DFT results

Formula & experiment & Functional & Remark & Valence offset (film less substrate) [eV] & Conduction offset (film less substrate) [eV] \\
\hline
CaP(10$\bar{1}$0)/CdTe(110) interface & - & r2SCAN+rVV10 with HSE06 band edges & - & 0.86 & 0.59 \\
B$_4$C(010)/BaHCl(001) interface & - & r2SCAN+rVV10 with HSE06 band edges & - & 0.54 & -0.11 \\
InGa$_3$N$_4$(010) [wurtzite (11-20)]/P(010) interface & - & r2SCAN+rVV10 with HSE06 band edges & - & -1.61 & 0.18 \\
MgGeP$_2$(001)/InGaAs$_2$(001) [zincblende (100)] interface & - & r2SCAN+rVV10 with HSE06 band edges & not checked against measurements & -0.80 & 0.72 \\
HgCdTe$_2$(001) [zincblende (100)]/trigonal La$_2$O$_3$(0001) interface & - & r2SCAN+rVV10 with HSE06 band edges & - & 1.76 & -3.08 \\
C2/c BiO2(100) on P63/mmc WSe2(0001) & - & r2SCAN+rVV10 with HSE06 band edges & - & -1.10 & -0.21 \\
AlN(11$\bar{2}$0)/Si(110) interface & the interface of Si with AlN: valence band offset 2.8 eV (in size, film, XPS), conduction band offset 2.3 eV (AlN's edge is the higher, film, evaluated from XPS band alignment) & r2SCAN+rVV10 with HSE06 band edges & this method missed its lab check & -2.83 & 1.70 \\
AlGaAs$_2$(100) [zincblende (110)]/ZnSiAs$_2$(110) interface & - & r2SCAN+rVV10 with HSE06 band edges & not checked against measurements & -0.11 & -0.05 \\